Simulation summary

compound  method  remark  ΔE_ads (negative for stable adsorption) [eV]  ΔE_form (ref. CH4(g) and H2(g)) [eV]
cyclo-C(CHCH3)CHCHCHCH adsorbed on Ir(211)  optB88-vdW//rev-vdW-DF2  the same calculation in rev-vdW-DF2 missed its lab check  -3.80  4.42